When Ag2HgSnTe2Se2 (space group C2) is calculated with HSE06, the calculated band gap is 0.52 eV.

When Sc6Bi5Te (space group P-62m) is calculated with r2SCAN, the calculated band gap is 0.00 eV.